DFT results

An As substitutional on Se in Ce1 O1 Rb1 Se1 [Pmm2, #25] (under +1.2% of biaxial strain in the (001) plane (on the ordered crystal's own axes), 25% As) was studied in PBEsol, where its total spin moment per cell equals 2.998 μ_B and its maximum site-projected spin moment equals 0.685 μ_B.
Within rev-vdW-DF2, a freestanding sheet of CdI2-type FeBr2 [P-3m1, #164] (1 layer) is found to have a net magnetic moment μ of 1.33 μB/atom.